Computed values

According to PBEsol+DMFT, a Mn atom occupying a Ta lattice site (site 2 of 2) in IrTa [Pmma, #51] (on 1 of 12 sublattice sites) has a largest lasting moment of a d shell in the paramagnet of 2.834 μB and a largest instantaneous moment of a d shell of 3.202 μB.